Calculated properties

Formula & Space group & Case & Functional & Result \\
\hline
TaSn & - & (001) thin film, about 11 Å thick & TM & DOS near EF (about ±0.2 eV) 0.473 states/eV per atom \\
ε-Ti2N & P42/mnm & - & BLYP & DOS near EF (about ±0.2 eV) 0.497 states/eV per atom \\
NbRuNiAl & F-43m & (110) surface, 6.4 Å film & BLYP & DOS near EF (about ±0.2 eV) 0.734 states/eV per atom \\
CuInGa3 & P2_1/m, no. 11 & (010) surface, 7.8 Å film & BEEF-vdW & DOS near EF (about ±0.2 eV) 0.389 states/eV per atom \\
hcp gold & - & - & PBEsol+D3(BJ) & DOS near EF (about ±0.2 eV) 0.309 states/eV per atom; mean Fermi velocity ⟨vF⟩ 12.24 10⁵ m/s \\
PtB (platinum monoboride) & I4/mmm, no. 139 & (100) surface, 9.5 Å film & LDA & DOS near EF (about ±0.2 eV) 0.318 states/eV per atom \\
ZrIrPdAl & F-43m, no. 216 & - & LDA & DOS near EF (about ±0.2 eV) 0.579 states/eV per atom; mean Fermi velocity ⟨vF⟩ 4.470 10⁵ m/s \\
CoNi2Ga3 & P4/mmm, no. 123 & - & r²SCAN+rVV10 & DOS near EF (about ±0.2 eV) 0.477 states/eV per atom \\